Computed values

La2(HPO3)3·2H2O [P-1] by HSE06 => calculated electronic band gap 7.45 eV
ZnPd3B [Cmmm] by r2SCAN => ρλ along the worst axis 19.8 ×10⁻¹⁶ Ω m²